Crystal	Space group	System	Functional	Remark	Result
I6K2O18Pt	R-3, rhombohedral	n-type carriers	r²SCAN+SOC	The electrons are so heavy that they may hop rather than move in bands, which the calculation assumes	Seebeck coefficient at 600 K (doping 1e+18 per cm³) -795 μV/K; Seebeck coefficient at 600 K (doping 1e+19 per cm³) -596 μV/K; Seebeck coefficient at 600 K (doping 1e+20 per cm³) -398 μV/K; Seebeck coefficient at 600 K (doping 1e+21 per cm³) -196 μV/K
Ag2CaGeSe4	I222, orthorhombic	n-type carriers	r²SCAN+SOC	The undoped crystal's own electrons and holes change the coefficient by 10 μV/K or more up to 10¹⁸ per cm³ at 300 K, up to 10¹⁹ at 600 K and up to 10²⁰ at 900 K, and the second set's often at heavier doping and lower temperature too. Those values hang on the gap, and on giving electrons and holes the same relaxation time. r2SCAN usually makes a gap too narrow. HSE06 gives these bands a gap of 0.63 eV	Seebeck coefficient at 600 K (doping 1e+18 per cm³) -50 μV/K; Seebeck coefficient at 600 K (doping 1e+19 per cm³) -238 μV/K; Seebeck coefficient at 600 K (doping 1e+20 per cm³) -142 μV/K; Seebeck coefficient at 600 K (doping 1e+21 per cm³) -73 μV/K
aluminate sodalite Al6Ca4O12S	-	n-type carriers	HSE06+SOC	-	Seebeck coefficient at 600 K (doping 1e+18 per cm³) -478 μV/K; Seebeck coefficient at 600 K (doping 1e+19 per cm³) -283 μV/K; Seebeck coefficient at 600 K (doping 1e+20 per cm³) -113 μV/K
chalcopyrite In0.5Ga0.5P	-	n-type carriers	r²SCAN+SOC	-	Seebeck coefficient at 600 K (doping 1e+18 per cm³) -335 μV/K; Seebeck coefficient at 600 K (doping 1e+19 per cm³) -188 μV/K; Seebeck coefficient at 600 K (doping 1e+20 per cm³) -173 μV/K
Pd5ZnSe	P4/mmm	electrons	HSE06+SOC	-	Seebeck coefficient at 600 K (doping 1e+18 per cm³) 24 μV/K; Seebeck coefficient at 600 K (doping 1e+19 per cm³) 24 μV/K; Seebeck coefficient at 600 K (doping 1e+20 per cm³) 24 μV/K; Seebeck coefficient at 600 K (doping 1e+21 per cm³) 23 μV/K
SnGe2O6	C2/c	electrons	HSE06+SOC	-	Seebeck coefficient at 600 K (doping 1e+18 per cm³) -449 μV/K; Seebeck coefficient at 600 K (doping 1e+19 per cm³) -255 μV/K; Seebeck coefficient at 600 K (doping 1e+20 per cm³) -94 μV/K
Bi2ILuO4	P4/mmm, tetragonal	p-type carriers	r²SCAN+SOC	-	Seebeck coefficient at 600 K (doping 1e+18 per cm³) 679 μV/K; Seebeck coefficient at 600 K (doping 1e+19 per cm³) 481 μV/K; Seebeck coefficient at 600 K (doping 1e+20 per cm³) 284 μV/K; Seebeck coefficient at 600 K (doping 1e+21 per cm³) 105 μV/K
Ba2O7SrTi2	I4/mmm, tetragonal	p-type carriers	HSE06+SOC	-	Seebeck coefficient at 600 K (doping 1e+18 per cm³) 855 μV/K; Seebeck coefficient at 600 K (doping 1e+19 per cm³) 657 μV/K; Seebeck coefficient at 600 K (doping 1e+20 per cm³) 459 μV/K; Seebeck coefficient at 600 K (doping 1e+21 per cm³) 260 μV/K
Cd2MgO3	Cmc21, orthorhombic	n-type carriers	r²SCAN+SOC	-	Seebeck coefficient at 600 K (doping 1e+18 per cm³) -400 μV/K; Seebeck coefficient at 600 K (doping 1e+19 per cm³) -211 μV/K; Seebeck coefficient at 600 K (doping 1e+20 per cm³) -72 μV/K
zinc zirconate (ZnZrO3)	R-3c, rhombohedral	n-type carriers	r²SCAN+SOC	-	Seebeck coefficient at 600 K (doping 1e+18 per cm³) -498 μV/K; Seebeck coefficient at 600 K (doping 1e+19 per cm³) -303 μV/K; Seebeck coefficient at 600 K (doping 1e+20 per cm³) -130 μV/K; Seebeck coefficient at 600 K (doping 1e+21 per cm³) -84 μV/K
F6PbZn	R-3, rhombohedral	n-type carriers	r²SCAN+SOC	-	Seebeck coefficient at 600 K (doping 1e+18 per cm³) -530 μV/K; Seebeck coefficient at 600 K (doping 1e+19 per cm³) -334 μV/K; Seebeck coefficient at 600 K (doping 1e+20 per cm³) -152 μV/K; Seebeck coefficient at 600 K (doping 1e+21 per cm³) -43 μV/K
antiperovskite NSbSr3	Pm-3m, cubic	p-type carriers	HSE06+SOC	-	Seebeck coefficient at 600 K (doping 1e+18 per cm³) 492 μV/K; Seebeck coefficient at 600 K (doping 1e+19 per cm³) 298 μV/K; Seebeck coefficient at 600 K (doping 1e+20 per cm³) 138 μV/K; Seebeck coefficient at 600 K (doping 1e+21 per cm³) 61 μV/K